r²SCAN+D4 gives BiGeTe<sub>3</sub> (space group P-31m) a bulk modulus of 22 GPa.
r²SCAN gives PrMn2Si2 (space group I4/mmm) a bulk modulus of 90 GPa.
r²SCAN predicts that Nb<sub>2</sub>CoB<sub>2</sub> (space group P4/mbm) has a bulk modulus of 255 GPa.
r²SCAN+rVV10 predicts that ordered ZnTe<sub>0.2</sub>Se<sub>0.8</sub> (space group P3m1) has a bulk modulus of 63 GPa.
r²SCAN gives Ag<sub>2</sub>In<sub>2</sub>GeS<sub>6</sub> (space group Cc) a bulk modulus of 37 GPa.
r²SCAN predicts that ScIrO<sub>4</sub> (space group P2<sub>1</sub>/c) has a bulk modulus of 193 GPa.
r²SCAN+rVV10 gives Sc2O2S (space group P63/mmc) a bulk modulus of 154 GPa.
r²SCAN predicts that LuSc(BO<sub>3</sub>)<sub>2</sub> (space group R-3) has a bulk modulus of 168 GPa.
r²SCAN predicts that BiCu<sub>3</sub>O<sub>6</sub> (space group Cmmm) has a bulk modulus of 164 GPa.
r²SCAN gives CaNi<sub>4</sub>As<sub>3</sub> (space group P4/mmm) a bulk modulus of 112 GPa.
r²SCAN predicts that Ni<sub>3</sub>Cu (space group I4/mmm) has a bulk modulus of 205 GPa.
r²SCAN+U predicts that CoV<sub>3</sub>O<sub>8</sub> (space group Iba2) has a bulk modulus of 122 GPa.